compound & space group & system & theory & remark & result \\
\hline
rhombohedral LaFe2Si (lanthanum iron silicide) & R3m & (11-20) surface, 5.9 Å thick film & mBEEF & - & DOS within ~0.2 eV of EF 0.608 states/eV per atom; DOS spin polarization near EF -6.98 %; largest local magnetic moment (spin contribution) 2.450 μB \\
hexagonal Zr-Rh-Pd-Al compound Zr3RhPd2Al3 & P-62m & (10-10) surface, 12.4 Å thick film & HSE06 & - & DOS within ~0.2 eV of EF 0.491 states/eV per atom \\
tetragonal LaNiBN & P4/nmm & (1 0 0) surface, 7.4 Å thick film & r2SCAN & doubtful & DOS within ~0.2 eV of EF 0.464 states/eV per atom \\
Sc5As4S & I4/m & - & HSE06 & - & DOS within ~0.2 eV of EF 0.172 states/eV per atom \\
SrCaCu2P2 & P-3m1 & - & N12 & - & DOS within ~0.2 eV of EF 0.116 states/eV per atom \\
rhombohedral LaYP2 (lanthanum yttrium phosphide) & R-3m & (11-20) surface, 10.2 Å thick film & vdW-DF-C09 & - & DOS within ~0.2 eV of EF 0.332 states/eV per atom \\
monoclinic TaTi2Sn2Se10 (tantalum titanium tin selenide) & C2/m & isolated sheet, 1-layer-thick film & rVV10 & doubtful: the cells may differ in a second way, such as a distortion that only some of them made, so their differences needn't come from the stated change & DOS within ~0.2 eV of EF 0.367 states/eV per atom \\
tetragonal Mg-Au-Sn compound Mg2AuSn & P4/mmm & (1 1 0) surface, 13.8 Å thick film & r2SCAN & - & DOS within ~0.2 eV of EF 0.323 states/eV per atom \\
W2N3 & P63/mmc & sheet, 3 layers & r2SCAN+D3(BJ) & - & DOS within ~0.2 eV of EF 0.353 states/eV per atom \\
orthorhombic Mg-Fe-Ga compound Mg2FeGa3 & Cmcm & (1 1 0) surface, 9.0 Å thick film & r2SCAN & - & DOS within ~0.2 eV of EF 0.345 states/eV per atom; DOS spin polarization near EF -20.08 %; largest local magnetic moment (spin contribution) 2.652 μB \\
trigonal TaCrGaC (tantalum chromium gallium carbide) & P-3m1 & (11-20) surface, 7.5 Å thick film & PBEsol & - & DOS within ~0.2 eV of EF 0.686 states/eV per atom; DOS spin polarization near EF 11.06 %; largest local magnetic moment (spin contribution) 1.729 μB \\
hexagonal Cr-Rh compound CrRh3 & P63/mmc & (0001) surface, 6.3 Å thick film & PBEsol & - & DOS within ~0.2 eV of EF 1.572 states/eV per atom; DOS spin polarization near EF 3.33 %; largest local magnetic moment (spin contribution) 0.989 μB \\
orthorhombic HfPdSi2 (hafnium palladium silicide) & Pmc21 & (0 1 0) surface, 7.0 Å thick film & LDA & - & DOS within ~0.2 eV of EF 0.681 states/eV per atom \\
orthorhombic Ti3S (titanium sulfide) & Cmcm & - & TM & - & DOS within ~0.2 eV of EF 0.741 states/eV per atom \\
hexagonal HfTaB4 (hafnium tantalum boride) & P6/mmm & (11-20) surface, 6.2 Å thick film & r2SCAN & - & DOS within ~0.2 eV of EF 0.267 states/eV per atom \\
ZrPtGe & P63mc & (11-20) surface, 4.3 Å film & PBEsol & - & DOS within ~0.2 eV of EF 0.529 states/eV per atom \\
monoclinic Ta2W3Si10 (tantalum tungsten silicide) & C2/m & (0 0 1) surface, 10.2 Å thick film & LDA & - & DOS within ~0.2 eV of EF 0.397 states/eV per atom \\
cubic Co3Si (cobalt silicide) & Pm-3m & (1 1 1) surface, 11.9 Å thick film & r2SCAN & - & DOS within ~0.2 eV of EF 0.809 states/eV per atom; DOS spin polarization near EF -51.44 %; largest local magnetic moment (spin contribution) 1.791 μB \\
Mg-La compound Mg8La & - & (110)-cut slab, slab thickness ca. 14 Å, Miller indices {100} in the underlying cubic lattice, In substitution at the outermost Mg positions & PBEsol & - & DOS within ~0.2 eV of EF 0.600 states/eV per atom \\
TiRu & - & (110) film, about 9 Å thick, with Al for the outermost Ti & PBEsol & - & DOS within ~0.2 eV of EF 0.613 states/eV per atom \\
tetragonal Ti2NbGe2 (titanium niobium germanide) & P4/mbm & (1 0 0) surface, 10.2 Å thick film & LDA & - & DOS within ~0.2 eV of EF 0.885 states/eV per atom \\
monoclinic Ti-Mo compound Ti4Mo & P21/m & (1 0 0) surface, 8.9 Å thick film & r2SCAN+SOC & - & DOS within ~0.2 eV of EF 1.357 states/eV per atom \\
rhombohedral Y-Sc-Pd-In compound YSc2Pd4In & R-3m & (10-10) surface, 6.7 Å thick film & r2SCAN+D3(BJ) & - & DOS within ~0.2 eV of EF 0.691 states/eV per atom \\
rhombohedral Hf2ZrNbN4 (hafnium zirconium niobium nitride) & R-3m & (11-20) surface, 4.7 Å thick film & r2SCAN+D3(BJ) & - & DOS within ~0.2 eV of EF 0.614 states/eV per atom \\